Simulation summary

La7Rh3 (P63mc) by DFT-r2SCAN -> magnetic moment 0.00 μB per atom